Computed values

| Formula | Case | Method | Remark | Rh-Rh bond length (min) [Å] | Longest Rh–Rh bond [Å] | Rh(surface)-C(adsorbate) bond distance [Å] | Rh(surface)-S(adsorbate) bond distance [Å] |
|---|---|---|---|---|---|---|---|
| Rh(111) (clean surface) | surface Rh atom (bonded to 9 Rh, and to C and S of the adsorbate; 0.2 Å above the adsorbate-free surface's top heavy atom) beside reacted thiophene (rearranged), surface coverage 1.01 nm⁻² | r2SCAN+rVV10 | other products may be lower | 2.66 | 2.88 | 2.06 | 2.29 |